formula  system  method  remark  adsorption free energy in the harmonic approximation at 200 °C and 10 Pa [eV]  adsorption free energy in the harmonic approximation at 300 °C and 10 Pa [eV]  adsorption free energy in the harmonic approximation at 400 °C and 10 Pa [eV]
Al(iPr-amd)(CH3)2/NiAl(110) (Al/Ni termination)  iPr-amd: N,N'-diisopropylacetamidinate  rev-vdW-DF2  this method missed its lab check on binding energies  0.61  0.90  1.18